DFT results

[HSEsol+SOC] PbHOBr (space group P63mc): calculated minimum direct energy gap = 3.450 eV
[HSE06 hybrid DFT] Cd₃SSe₂ (space group No. 44): calculated minimum direct energy gap = 1.674 eV
[WC] GeSi3 (space group P-4m2), at 2 GPa: calculated minimum direct energy gap = 0.497 eV
[r2SCAN0] AlSCl (space group P3m1): calculated minimum direct energy gap = 6.358 eV
[HSE06 hybrid DFT] chalcopyrite silver thioaluminate (space group No. 122): calculated minimum direct energy gap = 2.847 eV; vs lab value: band gap = 3.13 eV (chalcopyrite)
[HSE06 hybrid DFT] CdBe3S3Se (space group Pmm2), +1.5% uniaxial strain along [100]: calculated minimum direct energy gap = 3.555 eV, E(ε) − E(0) = 1.476 meV per atom, uniaxial stress (tension positive) = 1.797 GPa
[DD-r2SCANH] IBr (iodine(I) bromide) (space group No. 14), P = 1 GPa: calculated minimum direct energy gap = 2.099 eV
[HSE06 hybrid DFT] NaAlPH (space group No. 186): calculated minimum direct energy gap = 3.803 eV
[HSE06 hybrid DFT] HfO₂ (hafnium(IV) oxide) (space group No. 137), (110) in-plane biaxial strain of +3%: calculated minimum direct energy gap = 6.294 eV; vs lab value: unstrained HfO2 (phase not stated): smallest direct gap = 5.9 eV
[HSE06 hybrid DFT] MgBeZn₂Te₄ (space group No. 160), (101̄0) in-plane biaxial strain of -0.8%: calculated minimum direct energy gap = 2.610 eV, E(ε) − E(0) = 1.028 meV per atom, average in-plane normal stress (+ tensile, − compressive) = -0.730 GPa
[DFT-LDA] half-Heusler HfPtGe: calculated minimum direct energy gap = 1.487 eV
[DFT (PBEsol)] CuYCl₄ (space group No. 82) (remark: doubtful: it relaxed to a cell whose proportions differ from the given one's by over 8%): calculated minimum direct energy gap = 3.034 eV
[HISS] RbKS₅ (space group No. 8), P = 1.5 GPa: calculated minimum direct energy gap = 2.921 eV
[HSE06 hybrid DFT] YGe₂TaO₈ (space group No. 82): calculated minimum direct energy gap = 5.238 eV, harmonic mean of the directional hole effective masses = 1.463 m0
[WC+SOC] SrS₂ (strontium disulfide) (space group No. 15): calculated minimum direct energy gap = 1.395 eV
[MGGAC] RbPtO₆I (space group No. 149), (112̄0) in-plane biaxial strain of +1.6%: calculated minimum direct energy gap = 2.963 eV
[HISS] Mg₂AgGaSe₄ (space group No. 121), applied [100]–[001] shear of +1.12%: calculated minimum direct energy gap = 2.926 eV
[GLLB-SC] wurtzite-stannite Cu₂CdSiSe₄, ε = +3% along [010], all other strain components zero: calculated minimum direct energy gap = 1.416 eV
[r2SCAN meta-GGA] KAuF₆ (potassium hexafluoroaurate(V)) (space group No. 166): calculated minimum direct energy gap = 2.769 eV
[HSE06 hybrid DFT] Rb₂BiSbO₄ (space group No. 5), ε = +3% along [100], all other strain components zero: calculated minimum direct energy gap = 3.014 eV
[WC] LiCu₃TiTe₄ (space group No. 215), (111) in-plane biaxial strain of +4.5%: calculated minimum direct energy gap = 1.330 eV
[HSE06 hybrid DFT] MgCd₂ZnSO₃ (space group No. 6): calculated minimum direct energy gap = 1.704 eV
[GW (G0W0@r2SCAN)] KSiO₂H (space group No. 63), same cell size and shape as KCO₂H: calculated minimum direct energy gap = 4.249 eV
[r2SCAN meta-GGA] CdO (space group Fm-3m), -2.4% uniaxial strain along [001], other dimensions held (remark: doubtful: the gap is so narrow that the bands may be crossed or inverted): calculated minimum direct energy gap = 1.583 eV; vs lab value: unstrained CdO (Fm-3m): smallest direct gap = 2.28 eV